Q: What does hybrid DFT (HSE06) give for CsCuZnS2 (space group I-4m2)?
A: The calculated direct gap Eg^dir is 2.69 eV.

Q: What does hybrid DFT (HSE06) give for In(NO2)Cl2 (space group Cmcm)?
A: The calculated direct gap Eg^dir is 4.55 eV.